crystal	case	functional	remark	decadic logarithm of the rate coefficient in s⁻¹ for reaction out of the adsorbed state at 400 °C
a-SiO$_{2}$ (4.1 OH/nm²)	reaction O-H* + MoOCl4 → O-MoOCl3* + HCl at a full inhibitor layer of butylphosphonic acid (bound by BuPO3H2 + OH* → PC4H10O3* + H2O; 3.4 per nm²), A = 1.45 nm², P = 10 Pa	transition-state theory on HSE06-D3(BJ)//r2SCAN+rVV10	not checked against measurements; from a constrained structure, not a true saddle; one patch of a glass that a learned potential made; the slab has a lower form; the true top may be higher; with estimated vibrations	-11.0